{"formula": "SrAu3Ga4(211)", "sg": "P4/mmm", "xc": "r²SCAN", "work function [eV]": 3.63}
{"formula": "GaSb", "xc": "HSE06", "calculated electronic band gap [eV]": 0.86, "expt.": "band gap = 0.7 eV (sphalerite)"}